Task: estimate the optB88-vdW//rev-vdW-DF2 result for cyclo[CCH(O)CHCH2CHCH] adsorbed on Ir(211) (remark: the same calculation in rev-vdW-DF2 missed its lab check).
Answer: formation energy (against H2O(g), CH4(g) and H2(g)) 5.45 eV

Q: What does rev-vdW-DF2//r2SCAN+rVV10 give for the reaction SiH3CH3(g) → SiH3* + CH3* (dissociative adsorption) at the two atoms of one dimer (bare Ge and bare Ge) on 2×1-reconstructed Ge(001), otherwise H-terminated (in-plane supercell area 2.56 nm²) (remark: not checked against measurements)?
A: The adsorption energy before reaction (negative if bound) is -0.44 eV and the reaction energy (from the separated reactants to the product) is -1.21 eV.

Q: What does harmonic transition-state theory on r2SCAN+rVV10//rev-vdW-DF2 give for the elementary step cyclo[CH2CH2CH2CHCH]* → cyclo[CH2CH2CHCHCH]* + H* on the Rh(211) surface (remark: the same calculation in rev-vdW-DF2 missed its lab check on barriers; the slab's lower magnetic state isn't used)?
A: The log10 of the forward rate constant in s⁻¹ (200 °C) is 11.9, the log10 of the forward rate constant in s⁻¹ (300 °C) is 12.1, the log10 of the forward rate constant in s⁻¹ (400 °C) is 12.3, the log10 of the backward rate constant in s⁻¹ (300 °C, per site at unit coverages) is 6.8 and the log10 of the reaction probability per collision from the gas (300 °C) is 0.0.

Task: estimate the rev-vdW-DF2 result for free-standing 1T-ZrS2 monolayer with Nb at the Zr site.
Answer: most stable charge with Fermi level in mid gap 1 e

Task: estimate the LDA result for polar orthorhombic (Pca21) HfO2 with Sc on 12.5% of the cation sites and Ta on 12.5% of the cation sites (fully relaxed, one Hf24Sc4Ta4O64 special quasirandom structure (SQS), single-domain, x_1 along the long axis and x_3 along P, with P referenced to fluorite) (remark: not checked against measurements).
Answer: elastic constant C44 93 GPa, elastic constant C55 98 GPa and elastic constant C66 141 GPa

Q: What does r2SCAN give for an O atom (neighbours Ga at 1.86 Å (which has 4 O), Zn at 1.95 Å (4 O), In at 2.09 Å (4 O)) in InGaZnO4 (amorphous, quench rate = 270 K/ps) (quenched sample no. 2, free of defects) (remark: not checked against measurements; a learned potential made the glass)?
A: The initial-state O 1s binding-energy shift (relative to its element's mean in the defect-free film) is 0.52 eV.

Task: estimate the scalar-relativistic ωB97M-V result for an isolated B⁰–Al⁰ atom pair (head-on impact, CM-frame energies, lowest electronic state obtained) (remark: not checked against measurements).
Answer: distance of closest approach (at 1000 eV) 0.2589 Å and distance of closest approach (at 3000 eV) 0.1388 Å

Q: What does ωB97M-V//PBE0-D3(BJ) give for the gas-phase reaction Ge(nPr)4 → GeH(nPr)3 + propene (remark: not checked against measurements)?
A: The reaction enthalpy at 298 K is 107.4 kJ/mol, the Gibbs energy of reaction at 298 K and 1 bar is 51 kJ/mol, the Gibbs energy of reaction at 500 K and 1 bar is 10 kJ/mol and the Gibbs energy of reaction at 700 K and 1 bar is -30 kJ/mol.

Task: estimate the HSE06 on r2SCAN geometries result for an H atom (of a hydroxyl; nearest O at 1.003 and 1.62 Å; its O has Zn at 2.13 Å (which has 5 O), In at 2.20 Å (6 O), In at 2.28 Å (5 O)) at interstitial H (charge +1; as a hydroxyl; nearest metals Zn at 2.4 Å, In at 2.6 Å, Ga at 2.6 Å, In at 2.7 Å and In at 2.8 Å) in amorphous mixed oxide of indium, gallium and zinc in the atomic proportions 10:1:1 (remark: such values missed their lab check, which had only other elements; a learned potential made the glass).
Answer: quadrupole coupling C_Q of ²H 0.184 MHz and field-gradient asymmetry η 0.04

Q: What does scalar-relativistic r2SCAN give for an isolated pair of neutral Ni and Pt atoms (lowest electronic state found, the interaction energy over the bare nuclei's repulsion) (remark: not checked against measurements; lacks spin-orbit coupling, which matters here)?
A: The screening function (1 Å apart) is 0.00488, the screening function (1.1 Å apart) is 0.00328, the screening function (1.2 Å apart) is 0.00218, the screening function (1.3 Å apart) is 0.00142, the screening function (1.4 Å apart) is 0.000894 and the screening function (1.5 Å apart) is 0.000523.

Task: estimate the rev-vdW-DF2 result for the reaction Al(CH3)ClI* → Al(CH3)Cl* + I* on Al/Sc-terminated Al3Sc(111) (remark: this method missed its lab check).
Answer: activation barrier from the adsorbed reactant 0.07 eV and energy of the transition state relative to the gas-phase reactant -2.01 eV

Task: estimate the HSE06 ΔSCF on r2SCAN+rVV10 geometries result for a Cl atom (bonded to Zr, and to 2 Hf of the surface) of intact adsorbed ZrCl4 on hydroxylated (-111) face of monoclinic-phase HfO2 bearing 2.3 terminal and 2.3 bridging OH groups per square nanometer (areal coverage of 0.76 per square nanometer) (remark: its lab check passed, but had no case like this; at best metastable, as a reacted form is lower; a bond of the surface opens).
Answer: core-level Cl 2p3/2 binding energy (from the vacuum level of the adsorbate-free surface, calibrated to one measured line) 203.55 eV